First-principles data

Sn on Zn's site near the interface of amorphous Al2O3 on amorphous InGaZn4O7 (2.7 Å into the amorphous InGaZn4O7 from interface 2, at a site bonded to 4 O, Fermi level at the VBM of amorphous InGaZn4O7, against grey Sn and hcp Zn) was studied in HISS (remark: one site in one model; a hybrid's energy for a metal is a doubtful reference; not checked against measurements), where its E_f (q = +2) equals -4.34 eV and its E_f (q = +1) equals -0.55 eV.
Within rev-vdW-DF2, Cl-precovered Ru(0001) (5.9 Cl per nm²) with adsorbed COOH (simulation cell of 1.02 nm² in the surface plane) is found to have a nearest-neighbour O_ads–Ru_surf distance of 2.15 Å, a nearest-neighbour C_ads–Ru_surf distance of 2.05 Å, a d_max(O-C) within the adsorbate of 1.33 Å and an internal O-H bond length of the adsorbate of 0.98 Å.
A W atom occupying a Hf lattice site neighboring an Al atom occupying a Hf lattice site (W_{Hf}–Al_{Hf}) in ordered Hf0.5Zr0.5O2 [Pc] (chemically ordered alloy, most stable configuration at every charge state) was studied in DD-r²SCAN (remark: the supercell may bias an open shell's anisotropy; not checked against measurements), where its P_min (q = -1, EF at VBM), lowest principal value of the elastic dipole tensor Pij (P > 0 for expansion) equals -10.4 eV, its middle of the three eigenvalues of the elastic dipole P, charge state q = -1, Fermi level pinned at the VBM, P > 0 for expansion equals -9.2 eV and its largest elastic dipole eigenvalue at charge -1, Fermi energy at the valence-band maximum (positive if the lattice expands) equals -1.5 eV.
An O atom (neighbours Ga at 1.81 Å (which has 4 O), Ga at 1.85 Å (4 O), Ga at 2.01 Å (4 O); 2.46 Å from the defect) at an O vacancy with one H 2.1 Å away (charge -1; as H on metal; the missing O was bonded to 3 Ga; the metals nearest to the vacant site are Ga at 1.4 Å, Ga at 1.6 Å, Ga at 2.2 Å, Ga at 3.2 Å and Ga at 3.6 Å) in amorphous Ga2O3 was studied in HSE06 ΔSCF on r²SCAN geometries (remark: not checked against measurements; a learned potential made the glass; metals trap two of the electrons; without the cell's charged background, about 0.2 eV higher per unit of positive charge), where its O 1s XPS binding energy shift vs. the mean over O atoms in the defect-free film equals -0.46 eV.
Within r²SCAN-D4/SMD//B3LYP-D4, the rupture of the Si–O bond of the HSQ model compound SiH2(OSiH3)–OSiH3 by the F⁻ anion in aqueous media (3 extra explicit H2O, [etchant] = 1 M, associative pathway) (remark: this method missed its lab check; the change with temperature is unreliable; rough, as its top isn't a saddle) is found to have a log10 of the Eyring rate constant per bond (s⁻¹) at 80 °C and 1 M etchant of 2.3.
Within LAK on r²SCAN geometries, an In atom (neighbours O at 2.15, 2.18, 2.20 and 2.33 Å; H at 1.74 Å; nearest metal Zn at 3.33 Å; 1.74 Å from the defect) at interstitial H (charge -1; as H on metal; nearest metals In at 1.7 Å, Zn at 2.2 Å, Ga at 3.0 Å, In at 3.1 Å and In at 3.5 Å) in amorphous mixed oxide of indium, gallium and zinc in the atomic proportions 10:1:1 (remark: such values missed their lab check, which had only other elements; a learned potential made the glass; usually not the lowest form at this charge; includes a lasting rearrangement of the glass) is found to have an indium-115 quadrupolar coupling C_Q of -305 MHz and an EFG asymmetry parameter η of 0.35.
Within r²SCAN on HSE06 geometries, S on O's site next to Sn on Si's site in alpha-quartz SiO2 [P3221] (charge +3, spin 1/2, about C1 symmetry, nucleus: O with 2 Si at 1.59 to 1.63 Å, 3.91 Å from the atom with the most spin) is found to have a ¹⁷O quadrupole coupling constant of -5.19 MHz and a net spin within the atom's Voronoi cell of 0.004 electrons.
Within PBE0-D3(BJ)/SMD//B3LYP-D4 with 12 explicit outer waters, the reaction of [Pb(H2PO4)(H2O)4]⁺ with H2O in water to give [Pb(HPO4)(H2O)5] and H⁺ (ligand, in any protonation state: phosphate) (remark: the same calculation in ωB97M-V/SMD missed its lab check; the method's mean absolute error on like measurements is 2.2 log units) is found to have a dissociation constant (pKa, 25 °C) of 0.7.
Within HISS, a Cl atom occupying a C lattice site neighboring antisite C on the Si sublattice (Cl_{C}–C_{Si}) in 4H-SiC [P63mc] (on the hexagonal site of C and the quasi-cubic site of Si, magnetic moment 1 μB at charge +2 and 0 μB at charge +1, metastable configuration at charge +2) (remark: such values missed their lab check) is found to have a Franck–Condon energy EFC in final charge state +2, from the ground-state geometry of initial charge state +1 of 0.82 eV, a Huang–Rhys factor in charge state +2, starting from the geometry of charge state +1 of 12, an effective harmonic phonon energy of the q = +2 potential energy curve in the +2/+1 configuration coordinate diagram of 63 meV, a Franck–Condon energy EFC in final charge state +1, from the ground-state geometry of initial charge state +2 of 0.52 eV, a Huang–Rhys factor in charge state +1, starting from the geometry of charge state +2 of 8.2 and an effective harmonic phonon energy of the q = +1 potential energy curve in the +2/+1 configuration coordinate diagram of 58 meV.
Within harmonic transition-state theory on rev-vdW-DF2, *CH2 + *O → *CH + *OH on Ir(100) (remark: this method missed its lab check on barriers) is found to have a log10 of the site-normalized backward rate constant in s⁻¹ at unit coverages, 300 °C of 1.8.
An Y atom occupying a Hf lattice site neighboring a Mg atom occupying a Hf lattice site (Y_{Hf}–Mg_{Hf}) in monoclinic HfO2 [P21/c] (charge -1, atom: Mg with 7 O at 2.03 to 2.29 Å, part of the defect) was studied in HSE06 ΔSCF on r²SCAN geometries (remark: such values missed their lab check, which had only other elements; the frozen core may make Mg's shifts 10 to 20% too large), where its Mg 2p BE shift referenced to the magnesium-on-hafnium defect with charge -2 equals 0.51 eV.
Within rev-vdW-DF2, B-precovered Rh(111) (23.8 B per nm²) with adsorbed RhF6 (simulation cell of 1.01 nm² in the surface plane) (remark: the surface itself rearranges; the layer rearranges into a lower form than its reference; an adsorbed state may be short-lived; the layer has a lower arrangement that the search missed) is found to have a sum of net atomic Bader charges over the adsorbate of -2.30 e, an adsorption-induced work function change of 2.04 eV and a highest unscaled harmonic adsorbate frequency ω_max of 671 1/cm.
Pt(111) with adsorbed CH3CHOH was studied in rev-vdW-DF2, where its sum of net atomic Bader charges over the adsorbate equals 0.17 e, its ΔΦ upon adsorption (1 adsorbate per 1.29 nm²) equals -0.42 eV and its highest unscaled harmonic adsorbate frequency ω_max equals 3443 1/cm.
An O atom (bonded to 4 In; 2.59 Å from the defect) at an O vacancy (charge 0; the missing O was bonded to 3 In and 1 Zn; nearest metals In at 1.6 Å, Zn at 1.8 Å, In at 2.0 Å, In at 2.9 Å and In at 3.7 Å) in amorphous indium-zinc oxide (2:1 In:Zn) was studied in LAK on r²SCAN geometries (remark: such values missed their lab check; a learned potential made the glass; includes a lasting rearrangement of the glass), where its C_Q (e²qQ/h) of ¹⁷O equals 2.45 MHz.
An O atom (neighbours Ga at 1.84 Å (which has 5 O), Zn at 1.95 Å (4 O), Zn at 1.98 Å (4 O), Zn at 2.28 Å (4 O)) in low-density a-InGaZnO4 (ρ = 5.53 g/cm³) (lower-energy rearrangement of defect-free quenched sample 5, with a broadening of 1 eV, photon energies calibrated to the peak measured for ZnO) was studied in LAK with a full core hole on r²SCAN geometries (remark: not checked against measurements; a learned potential made the glass), where its X-ray absorption cross-section σ at O K-edge peak 1 of 2 equals 1.21 Mb and its σ_abs at O K-edge peak 2 of 2 equals 0.98 Mb.
wurtzite ZnO containing 4.17 at.% manganese relative to total cations (σ = 0, single SQS configuration, Zn46Mn2O48) was studied in r2SCAN meta-GGA (remark: not checked against measurements; the gap is narrow, which makes responses unsure), where its squared thickness-mode coupling factor k_t² equals 7.7 %.
Within r2SCAN meta-GGA, Al on Ga's site near the interface of amorphous Al2O3 on amorphous InGaZnO4 (6.3 Å into the amorphous InGaZnO4 from interface 1, at a site bonded to 4 O, Fermi level at the VBM of amorphous InGaZnO4, against fcc Al and α-Ga) (remark: one site in one model; not checked against measurements) is found to have an E_f (q = 0) of -2.79 eV.
A Ga atom (bonded to 4 O; 2.95 Å from the defect) at an O vacancy (charge +2; the missing O was bonded to 2 In, 1 Ga and 1 Zn; nearest metals Zn at 2.2 Å, In at 2.3 Å, In at 2.3 Å, Ga at 2.9 Å and Ga at 3.2 Å) in amorphous mixed oxide of indium, gallium and zinc in the atomic proportions 1:3:2 was studied in r2SCAN meta-GGA (remark: not checked against measurements; a learned potential made the glass; without the cell's charged background, about 0.2 eV higher per unit of positive charge; with the core hole its sign may differ), where its Ga 1s binding energy shift in the initial-state approximation, relative to the Ga mean in the pristine film equals 0.78 eV and its initial-state ΔBE(Ga 1s) vs. the same atom without the defect equals 0.59 eV.
An O atom (bonded to 3 In; 3.23 Å from the defect) at an O vacancy with one H 2.6 Å away (charge -1; as H on metal; the missing O was bonded to 4 In; the metals nearest to the vacant site are In at 1.8 Å, In at 2.1 Å, In at 2.3 Å, In at 3.0 Å and In at 3.9 Å) in amorphous In2O3 was studied in r2SCAN meta-GGA (remark: not checked against measurements; a learned potential made the glass; it may ionize in a larger cell; metals trap two of the electrons, and in HSE06 such forms are almost never as stable as charge +1; without the cell's charged background, about 0.2 eV higher per unit of positive charge; with the core hole its sign may differ), where its O 1s binding energy shift in the initial-state approximation, relative to the O mean in the pristine film equals -0.69 eV and its initial-state ΔBE(O 1s) vs. the same atom without the defect equals -0.05 eV.
Within r2SCAN meta-GGA, Nb_{i} migration in Ti2AlN [P63/mmc] (remark: not checked against measurements) is found to have a migration barrier within the (001) plane of 0.66 eV and a transition-state solution energy of Nb, highest saddle, vs. elemental bulk Nb of 3.82 eV.
The etch step (*Si)2(*SiH)Si(NH2) + HBr(g) → (*Si)2SiBr(NH2) + *SiH2 (HBr breaking the Si-Si dimer bond) on (NH2 + H)/Si(100)-(2×1) (one pair on each dimer, every NH2 on the same side of the row) (periodic slab with a lateral area of 1.18 nm²) was studied in transition-state theory on HSE06-D3(BJ)//r²SCAN+rVV10 (remark: r2SCAN+rVV10 missed its lab check on barriers; a higher saddle may lie on the way; a proton is already shared or passed in the adsorbed state), where its log10 k (k in s⁻¹, reaction from the adsorbed state, 25 °C) equals -9.6, its log10 k (k in s⁻¹, reaction from the adsorbed state, 250 °C) equals 0.4 and its log10 k (k in s⁻¹, reaction from the adsorbed state, 600 °C) equals 5.9.
Within r²SCAN molecular dynamics, the recoil ejection of Fe from the surface of clean Fe(100) (single trajectory, 5.865 eV recoil of the topmost Fe atom along the outward surface normal, 9 Fe–Fe bonds to the substrate, cell area 0.65 nm², T = 0 K) is found to have a magnetization integrated over the atomic spheres of the Fe at 13.22 fs of 3.33 Bohr magnetons, a magnetization integrated over the atomic spheres of the Fe at 24.24 fs of 3.43 Bohr magnetons, a magnetization integrated over the atomic spheres of the Fe at 39.38 fs of 3.46 Bohr magnetons, a magnetization integrated over the atomic spheres of the Fe at 54.33 fs of 3.49 Bohr magnetons, a magnetization integrated over the atomic spheres of the Fe at 76.26 fs of 3.55 Bohr magnetons and a magnetization integrated over the atomic spheres of the Fe at 103.95 fs of 3.60 Bohr magnetons.
Within ωB97M-V//r²SCAN+rVV10, the reaction CdCl* + F* + SiCl4(g) → CdCl2* + SiFCl3(g) at a top Cd atom (originally bonded to 7 F) on CdF2(111) facet (lateral cell area of 1.50 nm²) (remark: not checked against measurements) is found to have a reaction energy of the ligand's uptake of -1.24 eV.
hexagonal AlN (P63mc) in which C substitutes for 1.39% of the Al (dopant concentration 6.7×10²⁰ cm⁻³) (neutral dopant array, unrelaxed cell (undoped r2SCAN lattice), site symmetry m, SOC off) was studied in LAK on r²SCAN geometries (remark: not checked against measurements; another form is close in energy, and other methods may prefer it), where its shift due to doping of the lowest-energy majority-spin level arising from the splitting of the valence band maximum (VBM) equals -0.235 eV, its spectral weight carried by the lowest level split from the top of the valence band, for majority spin equals 15 %, its change in energy with doping of the next-to-lowest level split from the top of the valence band, for majority spin equals 0.047 eV and its majority-spin spectral weight carried by the second-lowest level arising from the splitting of the valence band maximum (VBM) equals 80 %.
Fe replacing Ga near the interface between an Al2O3 overlayer and GaN(0001) (3.4 Å deep in GaN, interface 1, Ga-face (0001) GaN/Al2O3) was studied in HSE06 hybrid DFT (remark: one site in one model; one charge is only metastable), where its ε(+1/0) − E_VBM, GaN equals -0.03 eV.
a single Zr adatom on Nb(110) was studied in r²SCAN+rVV10 (remark: this method missed its lab check on barriers), where its activation energy for adatom hopping along the easiest direction equals 0.155 eV.
gaseous Hf(NMe2)4 (name: tetrakis(dimethylamido)hafnium (TDMAH)) was studied in binary-encounter-Bethe (BEB) theory on G0W0 levels//ωB97X-D3(BJ) (remark: not checked against measurements), where its σ_ion (total, electron impact, 8 eV) equals 0.0735 Å², its σ_ion (total, electron impact, 10 eV) equals 1.50 Å², its σ_ion (total, electron impact, 12 eV) equals 3.33 Å², its σ_ion (total, electron impact, 15 eV) equals 7.26 Å², its σ_ion (total, electron impact, 20 eV) equals 16.3 Å² and its σ_ion (total, electron impact, 30 eV) equals 28.9 Å².
the elementary step CH3C(C)NCCHN* → CH3C(C)NC* + HCN* on CoAl(110) (Al/Co termination) precovered with 2.2 I per nm² (simulation cell of 0.91 nm² in the surface plane) was studied in rev-vdW-DF2 (remark: the barrier may be too high, as the path starts above the reactants' lowest state; the program warned about an electronic state), where its d(C–C) at the saddle point for the bond being cleaved equals 1.92 Å, its imaginary frequency of the transition state (magnitude, rigid slab) equals 515 1/cm, its net adsorbate charge at the transition state from Bader analysis equals -2.48 e and its zero-point energy correction to the forward activation energy equals -0.13 eV.
The band of the in-plane vibration of H bonded to three W (the lower in wavenumber of 2 such; 2 modes per cell) at the reacting site after the step aniline → NHPh* + H* (aniline dissociates at a bond to H) on clean W(110) (lateral cell size 1.1 nm²) was studied in r²SCAN+rVV10 (remark: the product may have lower forms), where its contribution of the assigned motion to the band equals 42 %.
Within r2SCAN meta-GGA, O on N's site next to interstitial H in BN [F-43m] (charge 0, C3v symmetry, local vibrational mode: the highest of 2, mainly a stretch of B-H) is found to have a mode kinetic energy fraction on the defect H of 0.94, a fractional contribution to the mode kinetic energy from a B neighbour 1.12 Å away from the H of the defect of 0.05 and an angle between ⟨111⟩ and the displacement of the defect H atom of 0 °.
Within harmonic transition-state theory on RPBE//rev-vdW-DF2, the surface reaction SiH3N(CH3)2(ad) → N(CH3)2(ad) + SiH3(ad) on Si-terminated Mo3Si(110) after deposition of 8.9 Si atoms/nm² (simulation cell of 1.35 nm² in the surface plane) (remark: may be too fast, as any rise to the separated fragments isn't counted) is found to have a log₁₀ of the surface reaction probability per collision from the gas phase at 300 °C of -9.3.
Within HSE06 hybrid DFT, antisite Si on the Hf sublattice neighboring an Al atom occupying a Si lattice site (Si_{Hf}–Al_{Si}) in HfSiO4 [I41/amd] (lowest-energy configuration for each charge state) (remark: the supercell may bias an open shell's anisotropy; not checked against measurements) is found to have a biaxial strain coefficient of the formation energy ((001) plane, tensile strain positive) in charge state -2, Fermi energy at the valence-band maximum of -66 meV/%, a lowest slope of formation energy vs. tensile strain among defect orientations, uniaxial stress along [100], charge -2, Fermi level at the valence band maximum of -65 meV/% and a maximum strain derivative of the defect formation energy over orientations, uniaxial tension along [100], charge state -2, Fermi level at the VBM of 3 meV/%.